Compound; Symmetry; System; Theory; Remark; Result
orthorhombic titanium molybdenum sulfide (TiMo₃S₈); Pmm2; -; HSE06+D3(BJ); -; density of states within about 0.4 eV of the Fermi energy 0.177 states/eV per atom
monoclinic Sr-Zn-Sn compound SrZnSn₂; P2₁/m; Ga_Zn defect, doped with 12.5% gallium; DFT (r2SCAN); -; density of states within about 0.4 eV of the Fermi energy 0.247 states/eV per atom
monoclinic titanium molybdenum silicide (Ti₂Mo₄Si₅); C2/c; neutral V_Mo defect (8-fold site), supercell size: 44 atoms; hybrid DFT (HSE06); -; density of states within about 0.4 eV of the Fermi energy 0.382 states/eV per atom
cubic Zr-Co-Zn-In compound ZrCoZnIn; F4̄3m; neutral Cᵢ defect, supercell size: 32 atoms; DFT-PBEsol; -; "density of states within about 0.4 eV of the Fermi energy 0.471 states/eV per atom; spin polarization around the Fermi energy -2.21 %; total spin moment m_s of the cell 0.187 Bohr magnetons; largest on-site spin moment 0.228 Bohr magnetons"
NiAuSn6; C2/m; -; OFR2; doubtful; density of states within about 0.4 eV of the Fermi energy 0.483 states/eV per atom
tetragonal CGeMn₃; I4/mcm; -; DFT (r2SCAN); -; "density of states within about 0.4 eV of the Fermi energy 0.466 states/eV per atom; spin polarization around the Fermi energy -8.32 %; largest on-site spin moment 3.241 Bohr magnetons"
tetragonal barium nickel palladium phosphide (Ba₂Ni₃PdP₈); P4̄m2; -; hybrid DFT (HSE06); doubtful; density of states within about 0.4 eV of the Fermi energy 0.240 states/eV per atom
BaMg6Ag4; P-6m2; Ca substituting for Mg (11-fold site), 1 in 18; WC; -; density of states within about 0.4 eV of the Fermi energy 0.529 states/eV per atom
monoclinic Ba-Sr-Pd compound Ba₂SrPd₉; C2/m; neutral Pdᵢ defect, supercell size: 36 atoms; hybrid DFT (HSE06); doubtful: the average over energy may be far from the value at the Fermi level itself, and can even change the other way; density of states within about 0.4 eV of the Fermi energy 0.506 states/eV per atom
rhombohedral platinum silver telluride (Pt₃Ag₃Te₈); R3̄m; neutral Ptᵢ defect, supercell size: 28 atoms; DFT (r2SCAN); -; density of states within about 0.4 eV of the Fermi energy 0.463 states/eV per atom
orthorhombic titanium ruthenium silicide (TiRuSi); Pnma; -; mBEEF; -; density of states within about 0.4 eV of the Fermi energy 0.439 states/eV per atom
tetragonal Sc-Zn-Sn compound Sc₂Zn₂Sn; P4/mbm; neutral V_Sc defect, supercell size: 30 atoms; hybrid DFT (HSE06); -; density of states within about 0.4 eV of the Fermi energy 0.410 states/eV per atom
Ti2V2C3N; R-3m; neutral V-on-Ti antisite, 32-atom cell; DFT (r2SCAN); -; density of states within about 0.4 eV of the Fermi energy 0.450 states/eV per atom
Heusler DyPbPd₂; -; -; DFT (r2SCAN); -; "density of states within about 0.4 eV of the Fermi energy 1.411 states/eV per atom; spin polarization around the Fermi energy -66.76 %; largest on-site spin moment 4.800 Bohr magnetons"
V2NiAu; P4/mmm; -; DFT (r2SCAN); -; density of states within about 0.4 eV of the Fermi energy 0.981 states/eV per atom
triclinic C₅Ge₃Si₄Sn₄; P1; Al_Si defect (site 2 of 4), 1/8 substitution; hybrid DFT (HSE06); -; density of states within about 0.4 eV of the Fermi energy 0.049 states/eV per atom
triclinic Nb₃Se₄Te₂; P1; -; DFT (LDA); -; "density of states within about 0.4 eV of the Fermi energy 0.753 states/eV per atom; mixing energy relative to NbSe₂ and NbTe₂ in the R3m structure 5.884 meV per atom"
monoclinic Sr-Mg-Ga-Sn compound Sr₄Mg₄Ga₃Sn; Pm; -; DFT (r2SCAN); -; "density of states within about 0.4 eV of the Fermi energy 0.568 states/eV per atom; mixing energy relative to SrMgSn and SrMgGa in the Pnma structure 6.743 meV per atom"
rhombohedral yttrium scandium antimonide (YScSb₂); R3̄m; -; hybrid DFT (HSE06); -; density of states within about 0.4 eV of the Fermi energy 0.115 states/eV per atom
orthorhombic Y-Pd-Cu compound Y₄Pd₃Cu; Pmm2; Sr_Y defect (next to 7 Pd), 1/16 substitution; hybrid DFT (HSE06); -; density of states within about 0.4 eV of the Fermi energy 0.544 states/eV per atom
CuSnSb; P3m1; neutral Sn interstitial, 27-atom cell; DFT-PBEsol; -; density of states within about 0.4 eV of the Fermi energy 0.448 states/eV per atom
U4Re7Si6; Im-3m; neutral Si interstitial, 34-atom cell; hybrid DFT (HSE06); -; density of states within about 0.4 eV of the Fermi energy 0.462 states/eV per atom
BaCu2In; R-3m; -; r2SCAN+SOC; -; density of states within about 0.4 eV of the Fermi energy 0.502 states/eV per atom
Ti4Nb3; P21/m; neutral Ti vacancy (site 2 of 4), 28-atom cell; DFT-PBEsol; -; density of states within about 0.4 eV of the Fermi energy 1.435 states/eV per atom
hexagonal Ti-Ru-Al compound Ti₂RuAl₃; P6₃/mmc; -; r2SCAN+SOC; -; density of states within about 0.4 eV of the Fermi energy 0.830 states/eV per atom
rhombohedral Pd-Al compound Pd₆Al; R3̄; -; WC; -; density of states within about 0.4 eV of the Fermi energy 1.047 states/eV per atom
monoclinic CHf₄N₃; C2/m; neutral V_N defect (site 1 of 4), supercell size: 48 atoms; DFT-PBEsol; -; density of states within about 0.4 eV of the Fermi energy 0.272 states/eV per atom
orthorhombic Ca-Nb-Pt compound CaNb₂Pt₂; Fmmm; -; DFT (r2SCAN); -; "density of states within about 0.4 eV of the Fermi energy 0.864 states/eV per atom; G_Hill 24.29 GPa; E_VRH 68.63 GPa; Poisson's ratio (Voigt–Reuss–Hill average) 0.413; longitudinal wave speed c_L in a polycrystal 4.087 km/s; v_t (polycrystal) 1.575 km/s"
tetragonal Ba-Pt-Zn compound BaPt₂Zn₄; P4₂/mnm; -; DFT (LDA); -; density of states within about 0.4 eV of the Fermi energy 0.296 states/eV per atom
orthorhombic La-Pd-Zn-Sn compound La₂Pd₃ZnSn₄; C222; Pt_Pd defect (5-fold site), 1/9 substitution; DFT (r2SCAN); -; density of states within about 0.4 eV of the Fermi energy 0.407 states/eV per atom
monoclinic ordered In₀.₅Ga₁.₅BAs₃; Pm; Ge_As defect (site 3 of 6), 1/12 substitution; DFT-PBEsol; -; density of states within about 0.4 eV of the Fermi energy 0.143 states/eV per atom
rock-salt indium arsenide; -; Si_As defect, doped with 12.5% silicon; LAK; -; density of states within about 0.4 eV of the Fermi energy 0.518 states/eV per atom